crystal, space group, case, method, result
tetragonal SnSi7, "P-4m2, no. 115", using the GeSi7 cell parameters, PET-OMAD-S (machine-learned potential), "C44 49.05 GPa; Poisson's ratio (Voigt–Reuss–Hill average) 0.331; longitudinal wave speed cL in a polycrystal 6.955 km s⁻¹; speed of sound (shear waves, polycrystal) 3.498 km s⁻¹; Debye temperature from elastic wave velocities 428.0 K"
In3Ga2AsSb4, R3m, -, DFT-PBEsol, cell volume per atom 30.9 Å³/atom